{"compound": "amorphous ZrO2", "system": "reaction Zr-O + H2 → Zr-H + H-O of one molecule with one Zr-O bond, at one 2.16 Å bond picked for a low product, with the attacked Zr bonded to 6 O, and the leaving O to 3 Zr at angles of 101° and 102° to the bond, in the product", "method": "r2SCAN+rVV10", "remark": "a learned potential made the glass; other bonds change too; the attacked bond doesn't fully break", "distance from the attacked Zr to the leaving O [Å]": 2.36, "distance from the attacked Zr to the molecule's attacking H [Å]": 2.03, "distance from the molecule's attacking H to the transferred H [Å]": 2.28, "distance from the leaving O to the transferred H [Å]": 0.97}